Formula, Symmetry, Case, Theory, Remark, Energy of substitution [eV]
Ag7 Li1, Fm3̄m, "Ag-site Ni (next to 12 Ag), 1 out of 28", PBEsol, doubtful: it includes the strain energy of another functional's geometry, 0.8
Cl3 K2 Rb1, I4/mmm, "Cl-site S (next to 2 K and 4 Rb), 1 out of 15", LDA, doubtful: it includes the strain energy of another functional's geometry, 3.7
Zr₂AlN MAX phase, -, "N-site O, 1 out of 8", PBE, -, -1.2
niobium phosphide, I4₁md, "Nb-site Hf, 1 out of 18", optB88-vdW, doubtful: it includes the strain energy of another functional's geometry, -0.4
ordered AlSb₀.₂₅As₀.₇₅, P4̄3m, "Sb-site Sn, 1 out of 4", r2SCAN+D3(BJ), doubtful: it includes the strain energy of another functional's geometry, 1.8
GeSi4, Cm, "Bi substituting for Ge (site 2 of 2), 1 in 6", optB88-vdW, doubtful: it includes the strain energy of another functional's geometry, 1.7
2H-tungsten ditelluride, -, "Te-site Se, 1 out of 16", rev-vdW-DF2, -, -0.6
ordered Sn₀.₅Si₀.₅O₂, Cmmm, "O-site P (3-fold site), 1 out of 16", PBE, doubtful, 5.4
Cs2LiIrC6N6, Fm-3m, "K substituting for Cs, 1 in 4", LDA, doubtful: it includes the strain energy of another functional's geometry, 0.8
O4 Se1 Sn1, Pnma, "Sn-site Fe, 1 out of 4", BLYP, doubtful: it includes the strain energy of another functional's geometry, 1.0
marcasite-type iron diselenide, Pnnm, "Fe-site Ir, 1 out of 8", MACE-MPA-0+D3(BJ) (machine-learned potential), -, 0.5
ordered W₀.₅Mo₀.₅S₁.₅Se₀.₅, P3m1, "W-site Ta, 1 out of 4", LDA, doubtful: it includes the strain energy of another functional's geometry, -0.8
WMoTe4, P-3m1, "Sb substituting for Te (site 3 of 4), 1 in 24", PBE, doubtful: it includes the strain energy of another functional's geometry, 1.2
Ge3Si3N8, P-6, "Al substituting for Si, 1 in 6", PBEsol, -, 1.5
scheelite-type zirconium silicate, -, "Zr-site Hf, 1 out of 4", PBEsol, doubtful, -0.4
Ba1 I1 O2 Sc1, C2/c, "I-site Se, 1 out of 6", PBEsol, -, 2.3
C1 Ge1 Si2, P3m1, "C-site B (site 1 of 2), 1 out of 8", PET-OMAD-S (machine-learned potential), -, -0.5
barium titanate, Amm2, "Ba-site Na, +1% biaxial strain in the (001) plane, 1/6 doping", LDA, doubtful, 5.0
ordered Sc₀.₂₅Ga₀.₅Al₀.₂₅N, P4̄2m, "Ga-site Si, 1 out of 8", PBEsol, -, -0.1
Al3NO3, R-3m, "C substituting for N, 1 in 4", r²SCAN, doubtful: it includes the strain energy of another functional's geometry, 5.2
B2 N1 P1, P4̄m2, "P-site C, 1 out of 8", r²SCAN, doubtful, -0.2
lithium hexafluorophosphate, R3̄, "P-site Sn, biaxially strained by +3% in the ordered crystal's own (0001) plane, 1 out of 4", PET-OMat-S (machine-learned potential), -, 3.6
α-silicon nitride, P31c, "Si-site Al (site 1 of 2), 1 out of 12", PBE, -, 1.6
CaMg7Si4, P-43m, "Bi substituting for Mg (site 1 of 3), 1 in 14", PBE, -, 1.3